DFT results

When a (110) slab of tetragonal SrHN (I4mm) (15.9 Å film) is calculated with HISS, the electron affinity is 0.89 eV.

When the (010) surface of BaVSn2F8 (P-1) (16.5 Å film) is calculated with PBEsol, the electron affinity is 2.45 eV.

We ran SG4 on a (100) slab of monoclinic K2HOBr (P21/m) (19.0 Å film) and found that its electron affinity is 0.92 eV.

We ran r2SCAN+D4 on a (10-10) slab of hexagonal BiAgCa (P63mc) (4.2 Å film) and found that its electron affinity is 3.53 eV.

We ran PBEsol on a (100) slab of tetragonal AcLi2BS4 (I-42m) (12.6 Å film) and found that its electron affinity is 4.08 eV.

We ran HSE06 on a (110) slab of monoclinic Hf3Ca2O8 (C2/m) (10.9 Å film) and found that its electron affinity is 1.72 eV.

We ran HISS on a (11-20) surface slab of CuGdO2 (about 7 Å thick (on the ordered crystal's own axes)) and found that its electron affinity is 1.30 eV.

When a (010) slab of monoclinic GaAgTe2 (P21/c) (8.2 Å film) is calculated with HISS, the electron affinity is 3.68 eV.

When a (100) slab of orthorhombic ordered PbSe0.5Te0.5 (Pmmn) (8.8 Å film) is calculated with r2SCAN, the electron affinity is 3.67 eV.

When a (11-20) slab of trigonal BiHgAs (P3m1) (6.1 Å film) is calculated with HSE06 (remark: doubtful: this k-mesh is coarse for a metal), the electron affinity is 3.76 eV.

We ran HSE06 on a (100) slab of tetragonal ordered In0.6Ga0.4Sb (I-4m2) (4.5 Å film) and found that its electron affinity is 3.79 eV.

When a sheet of Mo3Re2S10 (Cm) (1 layer) is calculated with rVV10, the electron affinity is 4.50 eV.

When a (11-20) slab of trigonal AlLiRb2F6 (P-3m1) (11.7 Å film) is calculated with r2SCAN+SOC, the electron affinity is 1.00 eV.

We ran optB88-vdW on a (110) slab of orthorhombic SnHgCu2S4 (Pmn21) (10.1 Å film) and found that its electron affinity is 4.93 eV.

When an Al substitutional on Ge (Al(Ge)) in a sheet of GeO (6.25% Al) is calculated with r2SCAN (remark: doubtful), the electron affinity is 3.07 eV.

We ran LDA on the (100) surface of orthorhombic TlO4Cl (Pnma) (9.3 Å film) and found that its electron affinity is 2.91 eV.